unmodified rhodium (111), ordered monolayer of the amine C8H19N (R-NH2 → RNH2*, R = octyl), 4.02 molecules per nm², 1 per cell by rev-vdW-DF2 (remark: this kind of calculation missed its lab check) => monolayer thickness (top atom of the uncoated surface to top atom of the molecules, excluding H) 9.0 Å